A Zr atom (bonded to 4 Cl, and to 4 W of the surface) of intact adsorbed ZrCl4 on adsorbate-free W(110) (at a coverage of 0.88/nm²) was studied in r2SCAN+rVV10 (remark: partly dissociated, with a bond stretched by over 18%), where its shortest bond length Zr-Cl equals 2.50 Å, its longest bond length Zr-Cl equals 2.94 Å, its shortest bond length Zr-W (to the surface) equals 2.74 Å, its longest bond length Zr-W (to the surface) equals 3.12 Å and its height above the adsorbate-free surface's top heavy atom equals 2.3 Å.
Within r2SCAN-D4//ωB97X-D3(BJ), the gas-phase insertion pathway from ScCl3 + SiHCl to Sc(SiHCl2)Cl2 (remark: the same calculation in ωB97M-V missed its lab check on transition metals' reaction enthalpies; a species has a lower isomer; the bond is only partly broken in the product) is found to have a reaction enthalpy at 298 K of -144.4 kJ/mol.
An O atom (neighbours Zn at 1.96 Å (which has 4 O), Zn at 2.14 Å (4 O), In at 2.14 Å (6 O), In at 2.21 Å (3 O); 2.95 Å from the defect) at an O vacancy (charge 0; the missing O was bonded to 2 In and 1 Zn; nearest metals In at 1.6 Å, In at 1.9 Å, Zn at 3.4 Å, Zn at 3.4 Å and Zn at 3.5 Å) in low-density amorphous InGaZnO4 (5.53 g/cm³) (1 eV line broadening, absolute energy scale set by the measured peak of ZnO) was studied in r2SCAN with a full core hole (remark: such values missed their lab check; a learned potential made the glass), where its onset of the O K-edge absorption (where the cross-section reaches 0.25 Mb) equals 531.69 eV, its centroid of the O K-edge absorption (over 528 to 548 eV) equals 538.03 eV and its peak energy of the O K-edge absorption (the only peak) equals 533.7 eV.
Cu(Me-amd) adsorbed on Al-terminated θ-CuAl2(001) precovered with 6.8 CH3 per nm² (1.46 nm² cell, Me-amd: N,N'-dimethylacetamidinate) was studied in r2SCAN+rVV10//rev-vdW-DF2 (remark: the same calculation in rev-vdW-DF2 missed its lab check on clean surfaces; the surface itself rearranges; the layer rearranges into a higher form than its reference, and a lower one may exist), where its adsorption energy (negative if bound) equals -4.30 eV.
A loss peak (mostly the N-H stretch of NH bonded to two Si) in the infrared difference spectrum (after less before, reacting groups only, field normal to the surface, 20 cm-1 line width) of the step N-H* + SiMe3(NMe2) → N-SiMe3* + HNMe2 on amorphous Si3N4 slab bearing 4.3 NH2 and 4.3 NH per square nanometer of surface (1.2 nm² supercell) was studied in r2SCAN+rVV10 (remark: not checked against measurements; one small patch, and a learned potential made the glass; the product may have lower forms), where its infrared intensity lost (per cell, as that of one line of the same height) equals 2.0 km/mol.
Within transition-state theory on RPBE with r2SCAN+rVV10's prefactor, a single Ta adatom on the Mg(0001) surface (remark: the same calculation in r2SCAN+rVV10 missed its lab check on barriers; only a scale, as the barrier is under 3 kT) is found to have a rate per path of hopping in the easiest direction (25 °C) of 1.8e+11 s⁻¹, a rate per path of hopping in the easiest direction (100 °C) of 2.7e+11 s⁻¹, a rate per path of hopping in the easiest direction (250 °C) of 4.2e+11 s⁻¹ and a rate per path of hopping in the easiest direction (400 °C) of 5.4e+11 s⁻¹.
The band of the scissor of NH2 bonded to N and Ru (one mode per cell) at the reacting site after the step N2H4 → NHNH2* + H* (N2H4 dissociates at a bond to H) on adsorbate-free Ru(0001) (1.0 nm² supercell) was studied in PBEsol (remark: not checked against measurements; the product may have lower forms), where its infrared intensity (per cell, field normal to the surface) equals 19 km/mol.
Within ωB97M-V/SMD//B3LYP-D4, the first transition state in the aqueous cleavage of the W-O bond of WO2(OH)-OWO2OH (a cluster model of WO3) by acetic acid (3 further explicit waters, etchant at 1 mol/L, a path on which the metal first binds the new group; at this point: W-O forms) is found to have a W-O Wiberg bond order (bond to the leaving group) of 0.88.
a freestanding (010)-oriented Hf0.5Zr0.5O2 thin film 6 cation layers thick, cut from the ferroelectric orthorhombic Pca2_1 phase (polar axis c, Hf and Zr in alternate planes, 2×1 cell, bare, doped with 2 Gd for Hf and 1 O vacancy per 53 Å² cell, dopants in the second cation layer) was studied in one-shot HSE06 on r2SCAN+rVV10 orbitals and geometries (remark: not checked against measurements; includes a move of the O vacancy to the surface; the k-mesh can miss a band edge; 4f levels left out), where its ionisation energy (face near the dopants) equals 8.05 eV, its ionisation energy (far face) equals 8.85 eV, its electron affinity (face near the dopants) equals 2.70 eV, its electron affinity (far face) equals 3.50 eV and its theoretical band gap (counting any surface states) equals 5.35 eV.
the pre-reactive complex for gas-phase ligand exchange between HfH2(CH3O)2 and BH3 to form HfH3(CH3O) and BH2OCH3 (spin singlet) was studied in PW6B95-D3(BJ)//ωB97X-D3(BJ) (remark: not checked against measurements), where its enthalpy at 298 K relative to the separated reactants equals -229.6 kJ/mol.
A Si atom (in SiH3; bonded to 3 H, and to N of the surface) of the adsorbed product of the step Si2H6 → SiH3* + SiH3* on bare (100) face of TiN (at a coverage of 0.86/nm²) was studied in r2SCAN on r2SCAN+rVV10 geometries (remark: the product may have lower forms), where its Bader charge of Si (ground state) equals 2.69 e, its Bader charge of Si (with the core hole, counting its charge) equals 1.78 e and its adsorbate's gain of Bader electrons with the core hole (which overstates the charge transfer) equals 0.86.
Within RPBE//rev-vdW-DF2, the bimolecular surface step between Ir(acac)* and H* on Ir(100) that yields Ir* + Hacac* (Hacac: acetylacetone (enol), acac: acetylacetonate) (remark: the saddle is only one stage's, and another may be higher; DFT didn't follow the whole path) is found to have an activation barrier from the separately adsorbed reactants of 1.10 eV.
Within ωB97M-V/SMD//B3LYP-D4, the reaction in water in which H2O2, acting with HCl, oxidizes the Ge–Si bond of GeH(SiH3)2-SiH3 (a molecular model of SiGe) (3 additional explicit water molecules, 1 M preassociated etchant, single-step oxidation) (remark: this method missed its lab check; ωB97M-V's barriers for Ge and SiGe are far above those from measured etch rates) is found to have a gas-phase electronic part of the Gibbs energy barrier at 25 °C of 120.3 kJ/mol, a continuum solvation part of the Gibbs energy barrier at 25 °C of -33.1 kJ/mol, a zero-point part of the Gibbs energy barrier at 25 °C of -1.5 kJ/mol, a thermal enthalpy part of the Gibbs energy barrier at 25 °C of -0.6 kJ/mol and an entropic (-TΔS) part of the Gibbs energy barrier at 25 °C of 54.1 kJ/mol.
Within r2SCAN+rVV10, the reaction Si-O + CH3OH → Si-OCH3 + H-O of one molecule with one Si-O bond in organosilicate glass (SiCOH) with CH3/Si = 1/3 (Si30C10O55H30 model) (attack at the Si of one SiO4 unit, 1.6 Å bond taken as typical, leaving O shared by 2 Si with a bridging angle of 147°) (remark: this method missed its lab check on reaction energies; the glass is a bond-switching model) is found to have a free energy of reaction (each gas at 1 bar, 25 °C) of 0.79 eV, a free energy of reaction (each gas at 1 bar, 400 °C) of 1.47 eV and a free energy of reaction (each gas at 1 bar, 900 °C) of 2.32 eV.
Within LAK on r2SCAN geometries, an O atom (bonded to 4 Zn; 3.04 Å from the defect) at an O vacancy holding one H (charge +1; as H on metal; the missing O was bonded to 4 Zn; nearest metals Zn at 1.9 Å, Zn at 2.0 Å, Zn at 2.2 Å, Zn at 2.3 Å and Zn at 2.7 Å) in amorphous In-Zn-O with In:Zn = 1:5 (remark: such values missed their lab check; a learned potential made the glass) is found to have a quadrupole coupling C_Q of ¹⁷O of -3.50 MHz.
Within r2SCAN on HSE06 geometries, F on O's site next to Li on Ga's site in beta-Ga2O3 (C2/m) (charge +2, spin 3/2, on the Ga site with 4 O at a mean 1.84 Å and the O site with 4 Ga at a mean 2.01 Å, about Cs symmetry, nucleus: F with 1 Li at 1.79 Å and 1 Ga at 2.10 Å, part of the defect, 3.24 Å from the atom with the most spin) (remark: the ground state is unsure) is found to have a net spin on the atom (in its Voronoi cell) of -0.001 electrons.
An O atom (bonded to 1 In and 3 Zn; 3.55 Å from the defect) at an O vacancy (charge 0; the missing O was bonded to 3 In and 1 Zn; nearest metals Zn at 1.6 Å, In at 2.1 Å, In at 2.3 Å, In at 2.8 Å and In at 2.9 Å) in amorphous In-Ga-Zn oxide (In:Ga:Zn = 5:1:6) was studied in LAK on r2SCAN geometries (remark: such values missed their lab check; a learned potential made the glass), where its quadrupole coupling C_Q of ¹⁷O equals -1.59 MHz.
Within r2SCAN on HSE06 geometries, a La–Ti defect pair (LaZr–TiHf) in ordered Hf0.5Zr0.5O2 (#7) (polar orthorhombic phase, Hf and Zr in alternate (001) planes, charge 0, spin 1/2, about C1 symmetry, nucleus: O with 2 Zr at 2.04 to 2.17 Å and 1 Hf at 2.13 Å, 2.71 Å from the atom with the most spin) (remark: a lower, rearranged state exists) is found to have a quadrupole coupling eQVzz/h of ¹⁷O of 1.33 MHz and a net spin on the atom (in its Voronoi cell) of 0.023 electrons.
Within HSE06, a Sc–Ti defect pair (ScAl–TiAl) in AlN (charge 0, spin 1/2, about Cs symmetry, nucleus: Al with 4 N at 1.87 to 1.89 Å, 3.23 Å from the atom with the most spin, mean of 2 alike) is found to have a quadrupole coupling eQVzz/h of ²⁷Al of -2.17 MHz, a field-gradient asymmetry η of 0.75, a net spin on the atom (in its Voronoi cell) of 0.003 electrons and a net p spin on the atom (in its PAW sphere) of 0.001 electrons.
Within r²SCAN, an O atom (bonded to 1 In, 1 Ga and 2 Zn; 3.12 Å from the defect) at an O vacancy (charge 0; the missing O was bonded to 1 In and 2 Ga; nearest metals Ga at 1.6 Å, Ga at 1.8 Å, In at 2.5 Å, Ga at 3.0 Å and Zn at 3.2 Å) in amorphous multicomponent oxide with In, Ga and Zn cations in a mole ratio of 1:3:2 (remark: such values missed their lab check; a learned potential made the glass) is found to have a quadrupole coupling C_Q of ¹⁷O of 2.82 MHz and a field-gradient asymmetry η of 0.81.
Within r2SCAN+rVV10, initially bare diamond(100), with symmetric dimers (2×1), after adsorbing 15.8 Cl per nm² (1.01 nm² cell) (remark: a rebuilt layer, which a real surface needn't reach; from a provisional projection; r2SCAN+rVV10's magnetism here may be an artefact) is found to have a mean ICOHP of the intact back bonds to C before the modification (lifted surface C bonded to 1 Cl of the added atoms) of -11.50 eV and a mean ICOHP of the intact back bonds to C after the modification (lifted surface C bonded to 1 Cl of the added atoms) of -15.43 eV.
Within harmonic transition-state theory on r2SCAN+rVV10//rev-vdW-DF2, the reaction NiCl2* + H* → NiCl* + HCl* on Ni/Si-terminated NiSi(010) (axes b < a < c) (remark: the same calculation in rev-vdW-DF2 missed its lab check on barriers; the surface itself rearranges) is found to have a log10 of the forward rate constant in s⁻¹ (200 °C, per site at unit coverages) of -0.7, a log10 of the forward rate constant in s⁻¹ (300 °C, per site at unit coverages) of 1.8, a log10 of the forward rate constant in s⁻¹ (400 °C, per site at unit coverages) of 3.5 and a log10 of the backward rate constant in s⁻¹ (300 °C, per site at unit coverages) of 10.8.
a shorted capacitor of polar (Pca21) Hf0.5Zr0.5O2 (111) between Ir(111) electrodes (6 cation planes thick, ordered alloy, fcc Ir strained to fit the film, abrupt single-domain model, polarization counted from cubic fluorite, with 1/2 O removed for each outermost cation at its top interface, polarized away from the top interface) was studied in LDA on r2SCAN+rVV10 geometries (remark: not checked against measurements; includes any change in the interface's reconstruction), where its energy change from the stoichiometric interface (relative to O2 at 0 K, uncorrected) equals 3.29 eV per O removed.
An N atom (bonded to 3 C and Al) of intact adsorbed AlH3(NMe3) on adsorbate-free Mo(110) (at a coverage of 0.89/nm²) was studied in r2SCAN+rVV10 (remark: at best metastable, as a reacted form is lower), where its bond length N-C equals 1.48 Å, its bond length N-Al equals 1.99 Å and its height above the adsorbate-free surface's top heavy atom equals 4.0 Å.